First-principles data

We ran ωB97M-V//ωB97X-D3(BJ) on gaseous MgCp(iPr) (name: (cyclopentadienyl)(isopropyl)magnesium) and found that its C 2p share of the orbital emptied by vertical ionization is 66 %, its H 1s share of the orbital emptied by vertical ionization is 16 %, its Mg 3s share of the orbital emptied by vertical ionization is 12 % and its root-mean-square radius of the orbital emptied by vertical ionization is 1.7 Å.